{"compound": "amorphous In-Ga-Zn-O (In:Ga:Zn = 4:2:3)", "system": "In atom (neighbours O at 2.13, 2.20, 2.21, 2.26, 2.26 and 2.33 Å; nearest metal Zn at 3.10 Å; 4.94 Å from the defect) at an O vacancy (charge +1; the missing O was bonded to 3 In and 1 Zn; nearest metals Zn at 2.0 Å, In at 2.1 Å, In at 2.5 Å, In at 3.0 Å and Zn at 3.6 Å)", "method": "r2SCAN meta-GGA", "remark": "not checked against measurements; a learned potential made the glass; it may ionize in a larger cell; this method's Ga and In couplings were 30 to 70% too small in two measured radicals; the isotropic part lacks core polarization; this form is never the stable one in HSE06", "isotropic ¹¹⁵In hyperfine coupling [MHz]": 209, "principal ¹¹⁵In hyperfine value (smallest in size) [MHz]": 205, "principal ¹¹⁵In hyperfine value (middle in size) [MHz]": 206, "principal ¹¹⁵In hyperfine value (largest in size) [MHz]": 217}
{"compound": "GaN (P63mc) with Mg on 2.78% of the Ga sites (1.2×10²¹ cm⁻³)", "system": "periodic array of neutral dopants, at the undoped r2SCAN lattice, no spin-orbit coupling", "method": "HSE06 on r2SCAN geometries", "remark": "not checked against measurements", "Fermi level below the valence band edge (undoped host with as many holes in jellium) [eV]": 0.182}
{"compound": "corundum (Al2O3)", "system": "Fe-on-Al substitution, charge -1, spin 2, about C1 symmetry, nucleus: O with 3 Al at 1.81 to 1.93 Å and 1 Fe at 2.14 Å, 2.14 Å from the atom with the most spin, mean of 3 alike", "method": "PBEsol on HSE06 geometries", "isotropic ¹⁷O hyperfine coupling a [MHz]": -11.2, "axial ¹⁷O hyperfine coupling b (A∥ = a + 2b) [MHz]": -2.57, "quadrupole coupling eQVzz/h of ¹⁷O [MHz]": 2.28, "net spin on the atom (in its Voronoi cell) [electrons]": 0.061}
{"compound": "Al(HSO3)(OH)(H2O)4⁺ (aq)", "system": "octahedral, singlet, ligand bound by 1 O, protonated at O; ligand, in any protonation state: sulfite", "method": "B3LYP-D4/C-PCM with no outer waters", "O-H bond length of the most positive H [Å]": 0.972, "zero-point energy [kJ/mol]": 363.2, "coordination number of Al": 6}
{"compound": "lone Na atom on a substrate-free pristine 1T-PtS2 single layer", "system": "at the top of the penetration barrier", "method": "r2SCAN+rVV10", "distance from the sheet's mid-plane [Å]": 0.92, "Bader charge of Na [e]": 0.81, "Hirshfeld moment of Na [μB]": 0.01, "net spin moment [μB]": 1, "shortest Na-S distance [Å]": 2.39, "shortest Na-Pt distance [Å]": 2.46}
{"compound": "solid-state Al(C6H15N)Br3 whose C6H15N unit is written CCN(CC)CC in SMILES", "system": "molecular crystal, space group Pna21, 4 formula units per primitive cell, an ordered model of a disordered crystal", "method": "r2SCAN-D4//rev-vdW-DF2", "remark": "the same calculation in rev-vdW-DF2 missed its lab check on differences between like compounds", "static sublimation energy (no vibrations) [kJ/mol]": 102.1, "sublimation enthalpy at 298 K (estimated as the static energy minus 2RT) [kJ/mol]": 97.1, "D4 dispersion part of the static sublimation energy [kJ/mol]": 51.1}
{"compound": "bare Ru(0001) slab", "system": "I atom (bonded to Hf, and to 3 Ru of the surface; one of 2 alike) of intact adsorbed HfI4, adsorbed at an areal density of 0.99/nm²", "method": "PBEsol ΔSCF on r2SCAN+rVV10 geometries", "remark": "not checked against measurements; partly dissociated, with a bond stretched by over 18%", "core-level I 3d5/2 binding-energy shift (relative to I bonded to Hf in gaseous HfI4, after adding the adsorbate-free surface's work function) [eV]": -0.81}
{"compound": "amorphous In-Ga-Zn oxide (In:Ga:Zn = 5:1:6)", "system": "O atom (bonded to 2 In, 1 Ga and 1 Zn; 3.32 Å from the defect) at interstitial H (charge +1; as a hydroxyl; nearest metals Zn at 2.2 Å, Zn at 2.5 Å, In at 2.6 Å, In at 2.7 Å and Ga at 2.9 Å)", "method": "r2SCAN meta-GGA", "remark": "such values missed their lab check; a learned potential made the glass", "quadrupole coupling C_Q of ¹⁷O [MHz]": -2.81, "field-gradient asymmetry η": 0.88}
{"compound": "F_i in a-Ga-Zn-O (Ga:Zn = 1:2)", "system": "charge -1, as a fluoride ion, with F bonded to Zn at 1.99 Å, Ga at 2.01 Å, Zn at 2.12 Å", "method": "r2SCAN meta-GGA", "remark": "a learned potential made the glass", "highest harmonic wavenumber of the defect's atoms, with the host held [cm-1]": 401, "Bader charge of that F [e]": -0.80}
{"compound": "Sc2Au2Sn", "space_group": "P4/mbm, #127", "system": "DFT-r2SCAN optimised crystal structure", "method": "LAK", "ballistic conductance per area (across the (001) plane) [×10¹⁵ S/m²]": 0.630, "ballistic conductance per area (across the (100) plane) [×10¹⁵ S/m²]": 0.225, "ballistic conductance per area (across the (110) plane) [×10¹⁵ S/m²]": 0.216, "ballistic conductance per area (across the (101) plane) [×10¹⁵ S/m²]": 0.591, "ballistic conductance per area (across the (111) plane) [×10¹⁵ S/m²]": 0.560}
{"compound": "AlN", "system": "H interstitial, overall spin moment 0 μB when the defect charge is +1, 1 μB when it is 0, metastable arrangement when it is +1", "method": "HISS", "remark": "one charge is never the lowest (negative U); one vibration describes it poorly; such values missed their lab check", "Huang Rhys factor (charge +1, from the geometry of charge 0)": 18, "effective phonon energy (charge +1, along the +1/0 configuration coordinate) [meV]": 238, "effective phonon energy (charge 0, along the +1/0 configuration coordinate) [meV]": 73}
{"compound": "LiAu3Sn4", "space_group": "P63mc", "system": "r2SCAN structure", "method": "r2SCAN meta-GGA", "ballistic conductance per area (across the (0001) plane) [×10¹⁵ S/m²]": 0.247, "ballistic conductance per area (across the (10-10) plane) [×10¹⁵ S/m²]": 0.411, "ballistic conductance per area (across the (11-20) plane) [×10¹⁵ S/m²]": 0.417, "ballistic conductance per area (across the (10-11) plane) [×10¹⁵ S/m²]": 0.412}
{"compound": "hydroxylated monoclinic HfO2(-111), with 2.3 terminal OH and 2.3 bridging OH per nm²", "system": "Cl atom (in Cl3MoO; bonded to Mo, and to Hf of the surface; Cl-Mo 2.47 Å, Cl-surface Hf 2.70 Å; one of 2 alike) of the adsorbed product of the step O-H* + MoOCl4 → O-MoOCl3* + HCl, coverage 0.76 per nm²", "method": "r2SCAN ΔSCF on r2SCAN+rVV10 geometries", "remark": "its lab check passed, but had no case like this; the product may have lower forms", "core-level Cl 2p3/2 binding energy (from the vacuum level of the adsorbate-free surface, calibrated to one measured line) [eV]": 203.98}
{"compound": "amorphous SiO2 with 4.1 Si-CH3 groups/nm²", "system": "reaction Mo(CO)6 → MoC6O6(CH3)* (in which the surface's Si-C bond parts, with what it took from the surface in brackets), in-plane cell area 1.45 nm²", "method": "ωB97M-V//r2SCAN+rVV10", "remark": "r2SCAN+rVV10 missed its lab check on barriers; may include the release of crowding strain; one patch of a glass that a learned potential made; the slab may have a lower form", "activation barrier (from the adsorbed state) [eV]": 3.90, "transition-state energy (relative to the separated reactants) [eV]": 3.31}
{"compound": "surface reaction CHC(O)CHC(C)O* + O* ⟶ CC(O)CHC(C)O* + OH* on the Rh(211) slab", "method": "harmonic transition-state theory on RPBE//rev-vdW-DF2", "log10 of the forward rate constant in s⁻¹ (200 °C, per site at unit coverages)": -1.3, "log10 of the forward rate constant in s⁻¹ (300 °C, per site at unit coverages)": 1.1, "log10 of the forward rate constant in s⁻¹ (400 °C, per site at unit coverages)": 2.9, "log10 of the backward rate constant in s⁻¹ (300 °C, per site at unit coverages)": -5.5}
{"compound": "amorphous In-Ga-Zn-O (In:Ga:Zn = 4:1:1)", "system": "H that isn't a hydroxyl's at an O vacancy holding one H (charge 0; with one electron trapped on metals)", "method": "r2SCAN meta-GGA", "remark": "not checked against measurements; a learned potential made the glass; such forms are almost never the stable ones; most sites may ionize in a larger cell; some sites aren't minima in HSE06; some sites ionize in HSE06", "isotropic ¹H hyperfine coupling (mean over 7 sites) [MHz]": 36, "isotropic ¹H hyperfine coupling (lowest of 7 sites) [MHz]": 9, "isotropic ¹H hyperfine coupling (highest of 7 sites) [MHz]": 97, "scatter (1σ) of the isotropic ¹H hyperfine coupling (over 7 sites) [MHz]": 31}